Computed values

harmonic transition-state theory on rev-vdW-DF2 predicts that the formation of SiFN(CH3)2* and an adsorbed fluorine atom from SiF2N(CH3)2* on silicon-terminated C49-type TiSi2(021) (Miller indices for a < c < b) (remark: this method missed its lab check on barriers) has a log10 of the forward rate constant in s⁻¹ (200 °C) of 7.5, a log10 of the forward rate constant in s⁻¹ (300 °C) of 8.5, a log10 of the forward rate constant in s⁻¹ (400 °C) of 9.1 and a log10 of the backward rate constant in s⁻¹ (300 °C, per site at unit coverages) of 8.8.
harmonic transition-state theory on r2SCAN+rVV10//rev-vdW-DF2 predicts that loss of one Cl atom from adsorbed SiH2Cl2 to the surface, forming SiH2Cl* and Cl*, on Si-terminated TaSi2(10-12) (remark: the same calculation in rev-vdW-DF2 missed its lab check on barriers) has a log10 of the forward rate constant in s⁻¹ (200 °C) of 10.1, a log10 of the forward rate constant in s⁻¹ (300 °C) of 10.6, a log10 of the forward rate constant in s⁻¹ (400 °C) of 10.9, a log10 of the backward rate constant in s⁻¹ (300 °C, per site at unit coverages) of 4.3 and a log10 of the reaction probability per collision from the gas (300 °C) of 0.0.
harmonic transition-state theory on r2SCAN+rVV10//rev-vdW-DF2 predicts that CH3CH2I* dissociation to CH3CHI* + H* at the (0001) surface of ruthenium (remark: the same calculation in rev-vdW-DF2 missed its lab check on barriers; only an estimate, as no saddle converged; further bonds break past the saddle) has a log10 of the forward rate constant in s⁻¹ (200 °C) of 0.0, a log10 of the forward rate constant in s⁻¹ (300 °C) of 2.3, a log10 of the forward rate constant in s⁻¹ (400 °C) of 3.9 and a log10 of the reaction probability per collision from the gas (300 °C) of -0.2.
harmonic transition-state theory on optB88-vdW//rev-vdW-DF2 predicts that the reaction Ti(N(CH3)2)* + H* → Ti* + HN(CH3)2* on Al-terminated Al3Ti(110) (remark: the same calculation in rev-vdW-DF2 missed its lab check on barriers; the program warned about an electronic state; a lower minimum lies just before the saddle) has a log10 of the forward rate constant in s⁻¹ (200 °C, per site at unit coverages) of -3.0, a log10 of the forward rate constant in s⁻¹ (300 °C, per site at unit coverages) of -0.2 and a log10 of the forward rate constant in s⁻¹ (400 °C, per site at unit coverages) of 1.8.